Calculated properties

We ran an optimally tuned hybrid (PBE-based, with a spin-orbit correction) on Hg3(AsO4)I (Pc, no. 7) and found that its calculated optimally tuned hybrid-functional separation between the lowest direct gap and the fundamental gap is 0.08 eV.
We ran an optimally tuned hybrid (PBE-based, with a spin-orbit correction) on vacancy-ordered double perovskite K2PdCl6 and found that its calculated optimally tuned hybrid-functional separation between the lowest direct gap and the fundamental gap is 0.05 eV.
When CsBiOF2 (Pnma, no. 62) is calculated with an optimally tuned hybrid (PBE-based, with a spin-orbit correction), the calculated optimally tuned hybrid-functional separation between the lowest direct gap and the fundamental gap is 0.00 eV.
When LiAlS2 (Pna21, no. 33) is calculated with an optimally tuned hybrid (PBE-based), the calculated optimally tuned hybrid-functional separation between the lowest direct gap and the fundamental gap is 0.07 eV, the tuned short-range exact-exchange mixing parameter is 39.2 % and the spatial spread of the Wannier orbital on which the hybrid functional is tuned is 1.83 Å².
When LiTlBaMgF6 (F-43m) is calculated with an optimally tuned hybrid (PBE-based, with a spin-orbit correction), the calculated optimally tuned hybrid-functional separation between the lowest direct gap and the fundamental gap is 0.22 eV.
We ran an optimally tuned hybrid (PBE-based, with a spin-orbit correction) on NaMgSb (P4/nmm, no. 129) and found that its calculated optimally tuned hybrid-functional separation between the lowest direct gap and the fundamental gap is 0.13 eV.
When Sc2O2(SO4) (I222, no. 23) is calculated with an optimally tuned hybrid (PBE-based), the calculated optimally tuned hybrid-functional separation between the lowest direct gap and the fundamental gap is 0.44 eV, the tuned short-range exact-exchange mixing parameter is 34.4 % and the spatial spread of the Wannier orbital on which the hybrid functional is tuned is 1.50 Å².
When AgAuSe (Cmcm, no. 63) is calculated with an optimally tuned hybrid (PBE-based, with a spin-orbit correction), the calculated optimally tuned hybrid-functional separation between the lowest direct gap and the fundamental gap is 0.08 eV.
When pyrochlore Lu2Sn2O7 is calculated with an optimally tuned hybrid (PBE-based, with a spin-orbit correction), the calculated optimally tuned hybrid-functional separation between the lowest direct gap and the fundamental gap is 0.00 eV.
When LiSrAs (P-62m) is calculated with an optimally tuned hybrid (PBE-based, with a spin-orbit correction), the calculated optimally tuned hybrid-functional separation between the lowest direct gap and the fundamental gap is 0.00 eV.
When KLu2AuO4 (P-3m1, no. 164) is calculated with an optimally tuned hybrid (PBE-based, with a spin-orbit correction), the calculated optimally tuned hybrid-functional separation between the lowest direct gap and the fundamental gap is 0.00 eV.
We ran an optimally tuned hybrid (PBE-based, with a spin-orbit correction) on Li2SrMgF6 (P1, no. 1) and found that its calculated optimally tuned hybrid-functional separation between the lowest direct gap and the fundamental gap is 0.00 eV.